HSE06 predicts that GaInO8V2 in P2, No. 3 has a density of 5.565 g/cm³, a mean distance to the nearest neighbour of 1.807 Å, a mean distance from In to its 6 nearest neighbours of 2.151 Å and a mean distance from Ga to its 6 nearest neighbours of 2.037 Å.
r2SCAN gives C4HfMo2N2Ti3 in C2, No. 5 a density of 7.841 g/cm³, a mean distance to the nearest neighbour of 2.121 Å, a lattice constant a of 5.300 Å, a lattice constant b of 9.391 Å, a lattice constant c of 5.297 Å and a β of the conventional cell of 108.6 °.
PBEsol predicts that TiNb5Co8Ag2 in P2/m has a density of 9.209 g/cm³, a mean distance to the nearest neighbour of 2.480 Å, a lattice constant a of 7.329 Å, a lattice constant b of 4.252 Å, a lattice constant c of 7.362 Å and a β of the conventional cell of 109.5 °.
HSE06 gives In5P3S3 in Pmm2, No. 25 a density of 4.298 g/cm³, a mean distance to the nearest neighbour of 2.483 Å, a lattice constant a of 4.101 Å, a lattice constant b of 12.28 Å, a lattice constant c of 5.855 Å and a mean distance from P to its 4 nearest neighbours of 2.543 Å.